Simulation summary

According to r2SCAN+rVV10//rev-vdW-DF2, the reaction RhCl(CO)2* → RhCl(CO)* + CO* on Rh(111) precovered with 23.8 B per nm² (1.01 nm² cell) (remark: the same calculation in rev-vdW-DF2 missed its lab check on clean surfaces' barriers; the layer has a lower arrangement that the search missed; the barrier may be too high, as the path starts above the reactants' lowest state; the surface itself rearranges; the layer rearranges into a lower form than its reference; the slab's lower magnetic state isn't used) has a transition-state energy referenced to the vapour-phase reactant of -3.51 eV and an E<sub>TS</sub>(covered) − E<sub>TS</sub>(clean), both relative to the gas phase of 0.32 eV.
At the optB88-vdW//rev-vdW-DF2 level, the reaction NbH3Cp2* → NbH2Cp2* + H* on Si-terminated NbSi2(10-12) precovered with 4.9 I per nm² (in-plane cell area 2.05 nm²) (remark: the same calculation in rev-vdW-DF2 missed its lab check on clean surfaces' barriers; the barrier may be far too high, as the path may not begin at the reactant's lowest pose; the layer rearranges into a higher form than its reference, and a lower one may exist) shows a transition-state energy referenced to the vapour-phase reactant of 0.67 eV and an E<sub>TS</sub>(covered) − E<sub>TS</sub>(clean), both relative to the gas phase of 1.80 eV.
At the r2SCAN+rVV10//rev-vdW-DF2 level, the reaction Ru(EtCp)2* → Ru(cyclo[C(CHCH3)CHCHCHCH])(EtCp)* + H* on Ru(0001) precovered with 7.5 O per nm² (in-plane cell area 1.59 nm²) (remark: the same calculation in rev-vdW-DF2 missed its lab check on clean surfaces' barriers; the barrier may be too high, as the path starts above the reactants' lowest state; any barrier to entering the layer is left out) shows a transition-state energy referenced to the vapour-phase reactant of -0.70 eV.
At the optB88-vdW//rev-vdW-DF2 level, CH<sub>3</sub>CHCH<sub>2</sub>* dissociation to CH<sub>2</sub>CHCH<sub>2</sub>* + H* on O/Ir(211) with 3.7 O atoms/nm² (in-plane cell area 1.09 nm²) (remark: the same calculation in rev-vdW-DF2 missed its lab check on clean surfaces' barriers; the barrier may be too high, as the path starts above the reactants' lowest state; any barrier to entering the layer is left out) shows a transition-state energy referenced to the vapour-phase reactant of -0.71 eV.
According to RPBE//rev-vdW-DF2, the reaction SiH3OC(CH3)(CHC(CH3)(O))* → SiH2OC(CH3)(CHC(CH3)(O))* + H* on Mo(110) (remark: it probably has a faster way to split) has a transition-state energy referenced to the vapour-phase reactant of -2.29 eV.
At the RPBE//rev-vdW-DF2 level, the reaction Al(C2H5)3* → Al(C2H5)2* + C2H5* on Al/Ni-terminated NiAl(110) precovered with 4.3 CO per nm² (0.94 nm² cell) shows a transition-state energy referenced to the vapour-phase reactant of 0.91 eV and an E<sub>TS</sub>(covered) − E<sub>TS</sub>(clean), both relative to the gas phase of 0.48 eV.
According to RPBE//rev-vdW-DF2, Si<sub>2</sub>H<sub>6</sub>* → SiH<sub>3</sub>SiH<sub>2</sub>* + H* on the Si-terminated C54-TiSi<sub>2</sub>(111) surface has a transition-state energy referenced to the vapour-phase reactant of 0.22 eV.
At the rev-vdW-DF2 level, SiH<sub>2</sub>I<sub>2</sub>* → SiHI<sub>2</sub>* + H* on Si-terminated tetragonal MoSi<sub>2</sub>(112) with 16.9 preadsorbed Si atoms/nm² (in-plane cell area 1.24 nm²) (remark: this method missed its lab check on clean surfaces' barriers; the layer has a lower arrangement that the search missed; the surface itself rearranges; counts from the reactant's rearranged layer; a lower path, on which other bonds change too, may exist) shows a transition-state energy referenced to the vapour-phase reactant of -0.42 eV.
At the RPBE//rev-vdW-DF2 level, the surface reaction Al(CH<sub>3</sub>)<sub>3</sub>_ads → Al(CH<sub>3</sub>)<sub>2</sub>_ads + CH<sub>3</sub>_ads over Cu(111) (remark: only an estimate, as no saddle converged) shows a transition-state energy referenced to the vapour-phase reactant of 0.52 eV.
According to RPBE//rev-vdW-DF2, the reaction Cu(hfac)2* → Cu(hfac)* + hfac* on Al-terminated θ-CuAl2(001) precovered with 3.8 C2H5 per nm² (1.83 nm² cell, hfac: hexafluoroacetylacetonate) (remark: the surface itself rearranges; further bonds break past the saddle) has a transition-state energy referenced to the vapour-phase reactant of 1.08 eV and an E<sub>TS</sub>(covered) − E<sub>TS</sub>(clean), both relative to the gas phase of 4.07 eV.
At the RPBE//rev-vdW-DF2 level, the reaction Al(acac)I2* → Al(acac)I* + I* on Al/Rh-terminated RhAl(110) (acac: acetylacetonate) (remark: the barrier may be too low, as DFT didn't follow the whole path) shows a transition-state energy referenced to the vapour-phase reactant of -1.44 eV.